First-principles data

interstitial O near the a-Al2O3/a-InGaZnO4 interface, 6.0 Å into the amorphous InGaZnO4 from interface 2, bonded to 2 O at charge +2, bonded to 1 Ga + 3 In + 1 Zn at charge -2 by r2SCAN (remark: one site in one model; includes a wider rearrangement of the stack; the defect moves or rebonds away from this site; not converged with the cell's size; the same calculation in HSE06 missed its lab check) => effective correlation energy U for defect charge q = +1 0.02 eV, effective correlation energy U for defect charge q = -1 -0.65 eV
interstitial O near the interface of SiO2 on the polar faces of 4H-SiC, 4.6 Å into the 4H-SiC from interface 1, the Si face, (0001), of 4H-SiC against SiO2, bonded to 1 C + 1 Si at charge 0, bonded to 3 Si at charge -2 by HSE06 (remark: one site in one model; a charge may be bound only by the small cell; this method missed its lab check) => effective correlation energy U for defect charge q = -1 -1.11 eV
interstitial H near the interface of SiO2 on relaxed Si0.25Ge0.75(001), 1.8 Å into the Si0.25Ge0.75 from interface 2, bonded to 1 Ge + 1 Si at charge +1, bonded to 1 Si at charge -1 by r2SCAN (remark: one site in one model; the same calculation in HSE06 missed its lab check) => effective correlation energy U for defect charge q = 0 -0.12 eV
oxygen vacancy (V_O) in the vicinity of the SiO2/Si(001) interface, 3.1 Å into the amorphous SiO2 from interface 2, at a site bonded to 2 Si by HISS (remark: one site in one model; the carrier is trapped on other atoms nearby; its rebonding leaves an atom further out short of a bond; the defect moves or rebonds away from this site; not converged with the cell's size; the same calculation in HSE06 missed its lab check) => effective correlation energy U for defect charge q = +1 -0.61 eV